Simulation summary

At the ωB97X level, Mg2Hg4Se5S (space group Cm) (remark: doubtful: it includes the strain energy of another functional's geometry) shows an energy of mixing from MgHg2S3 and MgHg2Se3 in the Cmc21 structure of -4.132 meV/atom.